crystal & space group & case & theory & remark & formation enthalpy [eV atom⁻¹] & measured \\
\hline
HfCdCu$_{2}$O$_{4}$ & I4mm & - & DFT (r2SCAN) & - & -1.4 & - \\
ilmenite-type ZnSiO$_{3}$ & R$\bar{3}$ & - & WC & - & -2.4 & ZnSiO3 (phase not stated): formation enthalpy = -294.6 kcal/mol (298 K) \\
Ti4TaGa4Al & C2/m & - & SevenNet-l3i5 (machine-learned potential) & - & -0.4 & - \\
NiCoFe$_{2}$ & R$\bar{3}$m & - & DFT-PBEsol & - & 0.1 & - \\
vacancy-ordered double perovskite SnCs$_{2}$Cl$_{6}$ & Fm$\bar{3}$m & - & DFT-PBE & - & -1.6 & - \\
Zr$_{5}$C$_{3}$Si$_{2}$ & R$\bar{3}$m & - & DFT (LDA) & - & -0.9 & - \\
ordered InP$_{0.5}$Sb$_{0.5}$ & R3m & - & SevenNet-l3i5 (machine-learned potential) & - & -0.1 & - \\
Cu$_{3}$Li$_{3}$NAs & Pmmm & - & DFT-PBE & - & 0.0 & - \\
Hf$_{2}$ZrSiO$_{8}$ & Pm & - & rSCAN & doubtful: it includes the strain energy of another functional's geometry & -3.5 & - \\
LiMnZr2F11 & C2/m & - & PBE+U & - & -3.8 & - \\
SnCaLi & P$\bar{6}$m2 & - & PET-OMat-S (machine-learned potential) & - & -0.6 & - \\
HfTa2TiO8 & Cmmm & - & DFT (LDA) & doubtful: it includes the strain energy of another functional's geometry & -3.3 & - \\
PtNiMnFe & P4/mmm & - & MACE-MPA-0 (machine-learned potential) & - & -0.2 & - \\
MnMgSi$_{2}$O$_{6}$ & C2/c & - & PBE+U & - & -3.0 & - \\
ordered GaAs$_{0.25}$Sb$_{0.75}$ & Fmm2 & Amm2 order with 50% unlike pairs & DFT (r2SCAN) & - & -0.3 & - \\
GaSb & Pa$\bar{3}$ & - & DFT-PBE & doubtful: it includes the strain energy of another functional's geometry & -0.1 & GaSb (F-43m): formation enthalpy = -41.8 kJ/mol, or -0.217 eV/atom (298 K) \\